DFT results

Formula & Symmetry & Theory & States at Fermi level with spin-orbit coupling [per eV per atom] & Cohesive energy with spin-orbit coupling [eV/atom] \\
\hline
PtCoSi$_4$ & P4/mmm, tetragonal & r2SCAN & 0.21 & 5.16 \\